the reaction iPr-amd* + O* → CH3CH(CH3)NC(CH3)NC(CH3)CH3* + OH* on Cu(111) (iPr-amd: N,N'-diisopropylacetamidinate) was studied in harmonic transition-state theory on RPBE//rev-vdW-DF2, where its log10 of the forward rate constant in s⁻¹ (200 °C, per site at unit coverages) equals 4.4, its log10 of the forward rate constant in s⁻¹ (300 °C, per site at unit coverages) equals 5.8, its log10 of the forward rate constant in s⁻¹ (400 °C, per site at unit coverages) equals 6.9 and its log10 of the backward rate constant in s⁻¹ (300 °C, per site at unit coverages) equals 8.9.
Tetrakis(dimethylamido)hafnium adsorbed on a full inhibitor layer of bis(dimethylamino)dimethylsilane (bound by SiMe2(NMe2)2 + H* → SiC4H12N* + C2H7N; 2.3 per nm²), less one molecule per cell, on hydroxylated m-ZrO₂(-111) with 4.5 bridging OH/nm² (1.33 nm² cell) was studied in ωB97M-V//r2SCAN+rVV10 (remark: not checked against measurements), where its molecular adsorption energy (negative if bound) equals -2.29 eV.
Within HSE06 on r2SCAN geometries, a Zn atom (bonded to 4 O at 1.87 to 2.09 Å) in amorphous oxide with a metal composition of In:Ga:Zn = 1:1:2 (defect-free, quenched sample 4) (remark: such values missed their lab check; a learned potential made the glass) is found to have a quadrupole coupling C_Q of ⁶⁷Zn of -34.5 MHz.
The ligand transfer O* + SOCl2 → O-SOCl* + Cl*, which hands Cl to a top W atom (originally bonded to 5 O) on bare monoclinic WO3(001) (1.08 nm² cell) was studied in RPBE//r2SCAN+rVV10 (remark: not checked against measurements; other bonds change too), where its reverse barrier equals 0.15 eV.
Within PBEsol ΔSCF on r2SCAN+rVV10 geometries, a Ru atom (in a molecule with no bond to the surface; bonded to 8 C) of intact adsorbed RuCpEt(CO)2 on a-SiO₂ functionalized with OH at 4.1 groups/nm² (coverage 0.69 per nm²) (remark: not checked against measurements; one small patch, and a learned potential made the glass; the surface is metastable, as it has a lower form; less sure for a transition metal in a compound) is found to have a core-level Ru 3d5/2 binding-energy shift (relative to Ru bonded to 8 C in gaseous RuCpEt(CO)2) of -0.45 eV.
the CH₃N(CH)CH* fragmentation step giving CH₃NCH* + CH* on an Mo(110) slab was studied in harmonic transition-state theory on r2SCAN+rVV10//rev-vdW-DF2 (remark: the same calculation in rev-vdW-DF2 missed its lab check on barriers), where its log10 of the forward rate constant in s⁻¹ (200 °C) equals 7.1, its log10 of the forward rate constant in s⁻¹ (300 °C) equals 8.3, its log10 of the forward rate constant in s⁻¹ (400 °C) equals 9.1 and its log10 of the backward rate constant in s⁻¹ (300 °C, per site at unit coverages) equals -8.7.
Within PBEsol, S segregants at the asymmetric 52.2° Σ75 (3 -4 0)/(2 -11 10) grain boundary in fcc Rh (lowest arrangement found, 3.69 solute atoms per nm²) (remark: not checked against measurements) is found to have a segregation energy from its most stable site in bulk Rh (negative if bound) (mean per solute atom) of -2.33 eV.
Diffusion of interstitial Si in titanium nitride (space group Fm-3m) was studied in RPBE on r2SCAN geometries (remark: not checked against measurements), where its migration barrier (in all three dimensions) equals 2.19 eV and its solution energy at the highest saddle (against bulk Si) equals 9.90 eV.
Within ωB97M-V/SMD//B3LYP-D4, Si–N hydrolysis (cluster: Si(CH₂SiH₃)(OH)₂-NHSiH₃, model for: SiCN, reagent and solvent: water) (3 further explicit waters, in pure water, direct path with no adduct) (remark: this method missed its lab check) is found to have a Gibbs energy of the reactant complex relative to the separated reactants (25 °C) of 13.8 kJ/mol, a Gibbs energy of the transition state relative to the separated reactants (Si-O forms, Si-N breaks and 3 H transfers, 25 °C) of 94.2 kJ/mol and a Gibbs energy of the product complex relative to the separated reactants (25 °C) of -19.3 kJ/mol.
one Pt atom on free-standing monolayer h-BN with an isolated B vacancy, rim-substituted by 3 O atoms (at the transition state for passing through) was studied in r2SCAN+rVV10, where its distance from the sheet's mid-plane equals 1.14 Å, its Bader charge of Pt equals -0.04 e, its Hirshfeld moment of Pt equals 0.00 μB, its net spin moment equals 0 μB, its shortest Pt-B distance equals 1.94 Å and its shortest Pt-O distance equals 1.99 Å.
the gas-phase reaction ZnBr2 + HF → ZnFBr + HBr was studied in r2SCAN-D4//PBE0-D3(BJ) (remark: not checked against measurements), where its reaction enthalpy at 298 K equals 70.3 kJ/mol.
Within CCSD(T)//ωB97X-D3(BJ), dissociative ionization of gaseous GeF(OH)₃ by electron impact to give GeF(OH)₂ + OH⁺ + 2 e⁻ (remark: not checked against measurements) is found to have a thermochemical threshold energy at 0 K of 17.51 eV.